* amorphous HfO2 with 6.7 OH per 100 Å² of surface, tetrakis(dimethylamido)hafnium adsorbed on a full inhibitor layer of (dimethylamino)dimethyl(3,3,3-trifluoropropyl)silane (bound by SiMe2(C2H4CF3)(NMe2) + H* → SiC5H10F3* + C2H7N; 1.7 per nm²), less one molecule per cell,, 1.19 nm² slab cell, gas phase at 10 Pa: transition-state theory on r2SCAN+rVV10 (remark: not checked against measurements; one patch of a glass that a learned potential made; with estimated vibrations) log10 θ_mol,eq (fractional, non-reactive) at 250 °C -3.0
* Mo(PhEt)2-exposed amorphous SiO2 (4.1 OH·nm⁻²) carrying O-Mo(PhEt)(PhEt·H)* from reaction with O-H*, reaction Mo(PhEt)(PhEt·H)* + H2 → MoH(PhEt)(PhEt·H)* + H* (with that H on an atom that held the fragment, and then MoC16H22 leaves to the gas), 1.45 nm² slab cell, gas phase at 10 Pa: transition-state theory on HSE06-D3(BJ)//r2SCAN+rVV10 (remark: not checked against measurements; a lower path may exist; an approximate top, which may be no true saddle; one patch of a glass that a learned potential made; the precursor's own reaction is doubtful; the saddle covers only part of the step; the slab has a lower form) Arrhenius parameter Ea for the rate constant from the adsorbed state at 250 °C 0.96 eV, log10(k/s⁻¹) from the adsorbed state at 250 °C 1.9, log10 of the reverse rate constant in s⁻¹ at 250 °C 3.3, lg of the reactive collision probability at the surface at 250 °C -10.9
* bare copper(111), tricarbonyl(1,3-cyclohexadiene)ruthenium adsorbed on a full inhibitor layer of acetic acid (bound by AcOH → C2H3O2* + ½ H2; 6.7 per nm²), less one molecule per cell,, 1.48 nm² slab cell, gas phase at 10 Pa: transition-state theory on rev-vdW-DF2//r2SCAN+rVV10 (remark: not checked against measurements; with estimated vibrations) log10 θ_mol,eq (fractional, non-reactive) at 250 °C -9.8
* TiN(100) (clean surface), reaction Ru(cymene)(chd) → Ru(cymene)* + chd* (Ru(cymene)(chd) = (1,3-cyclohexadiene)(p-cymene)ruthenium) at a full inhibitor layer of acetylacetone (enol) (bound by Hacac → C5H7O2* + ½ H2; 3.4 per nm²), less one molecule per cell,, A = 1.78 nm² per cell: optB88-vdW//r2SCAN+rVV10 (remark: not checked against measurements; from a constrained structure, not a true saddle) ETS relative to the separated reactants 4.16 eV
* (2×1)-O/W(110) with 1/2 ML of O at 3-fold sites, full inhibitor layer of aniline (bound by aniline → C6H6N* + ½ H2), in-plane cell area 1.70 nm², areal density of 3.5 molecules/nm²: rev-vdW-DF2//r2SCAN+rVV10 (remark: r2SCAN+rVV10 missed its lab check on layers' densities and losses) total reaction energy of the layer divided by its number of molecules -1.19 eV
* bare ruthenium(0001), reaction [C5H14NSi]* + Ru(EtCp)2 → EtCp* + [C5H14NSi]Ru(EtCp)* (Ru(EtCp)2 = bis(ethylcyclopentadienyl)ruthenium) at a full inhibitor layer of (dimethylamino)trimethylsilane (bound by SiMe3(NMe2) → SiC5H14N* + ½ H2; 1.9 per nm²), 1.57 nm² slab cell, gas phase at 10 Pa: transition-state theory on optB88-vdW//r2SCAN+rVV10 (remark: not checked against measurements; from a constrained structure, not a true saddle; the final products' energy is unknown; with estimated vibrations) log10 of the net turnover frequency in s⁻¹ at 150 °C, neglecting competing reactions -47.2, log10 of the net turnover frequency in s⁻¹ at 250 °C, neglecting competing reactions -38.5, log10 of the net turnover frequency in s⁻¹ at 350 °C, neglecting competing reactions -32.5